r2SCAN+rVV10 run on InTe5 [Cm], (111) surface (remark: perhaps lowered by a distortion) finished: surface energy = 0.3 J/m²
r2SCAN+rVV10 run on AgFeCl₅ (silver iron chloride) [C2/c, No. 15], (101̄) surface finished: surface energy = 0.2 J/m²
r2SCAN+rVV10 run on KInO (potassium indium oxide) [C2/m, No. 12], (001) surface finished: surface energy = 0.3 J/m²
DFT (PBEsol) run on Sc3Zn2Al [Cmmm], (100) surface finished: surface energy = 1.5 J/m²
r2SCAN+rVV10 run on CaSc₂S₄ (calcium scandium sulfide) [Pnma, No. 62], (001) surface finished: surface energy = 0.9 J/m²
DFT (r2SCAN) run on Zn3BeSe4 [P-43m], (331) surface finished: surface energy = 0.6 J/m²
DFT (r2SCAN) run on Sc₂Zr₃N₄ (scandium zirconium nitride) [P3̄m1, No. 164], (101̄2) surface finished: surface energy = 1.7 J/m²
DFT (r2SCAN) run on BaS (barium sulfide) [Pm3̄m, No. 221], (211) surface finished: surface energy = 0.5 J/m²
DFT (PBEsol) run on ZrMnSi₂ (zirconium manganese silicide) [Immm, No. 71], (100) surface finished: surface energy = 2.3 J/m²
DFT (r2SCAN) run on MnNi₆Ge (manganese nickel germanide) [P4/mmm, No. 123], (101) surface finished: surface energy = 2.2 J/m²
r2SCAN+rVV10 run on Cu₂ZnIn₂S₅ (copper zinc indium sulfide) [C222, No. 21], (501) surface finished: surface energy = 0.8 J/m²
DFT (r2SCAN) run on Ta₂Co₃Si (tantalum cobalt silicide) [P6₃/mmc, No. 194], (101̄2) surface finished: surface energy = 2.9 J/m²